First-principles data

r²SCAN predicts that Ti5NbGa4 (P4/mmm) (remark: elastically unstable) has a mass per unit volume of 6.32 g/cm3.
r²SCAN+rVV10 predicts that C5H5BF4KNO (Pbcm) has a mass per unit volume of 1.84 g/cm3.
r²SCAN predicts that Ca8N (Fm-3m) has a mass per unit volume of 1.73 g/cm3.
r²SCAN gives Y3FeAl3Sn2 (P-62m) a mass per unit volume of 5.44 g/cm3.
r²SCAN gives AgBi(SeO4)2 (I-4) (remark: elastically unstable) a mass per unit volume of 6.50 g/cm3.
r²SCAN gives ordered V3Sn0.75Ge0.25 (Pmmm) a mass per unit volume of 7.25 g/cm3.
r²SCAN+U predicts that CaCo(AsO4)F (C2/c) has a mass per unit volume of 4.31 g/cm3.
r²SCAN+rVV10 gives GaSb3Se6 (Cmc2_1) (remark: elastically unstable) a mass per unit volume of 5.22 g/cm3.
r²SCAN gives LaMgCu2Zn2 (P-3m1) (remark: elastically unstable) a mass per unit volume of 6.25 g/cm3.
r²SCAN predicts that NaScAs2O7 (C2) has a mass per unit volume of 3.81 g/cm3.
r²SCAN+rVV10 predicts that BiMo2O7(O3) (P2_1/m) has a mass per unit volume of 5.10 g/cm3.
r²SCAN gives Ca3La4O9 (R3) a mass per unit volume of 4.88 g/cm3.
r²SCAN predicts that Sr4Ru6O18F (I23) has a mass per unit volume of 5.53 g/cm3.
r²SCAN+rVV10 gives Ge3Te2Se (C2/m) a mass per unit volume of 6.17 g/cm3.
r²SCAN predicts that SrZrO3 (Cmcm) has a mass per unit volume of 5.41 g/cm3. In experiments on SrZrO3 (Pnma), the density is 5.48 g/cm³.
r²SCAN+rVV10 gives Hg3NbF6 (P-31m) a mass per unit volume of 8.20 g/cm3.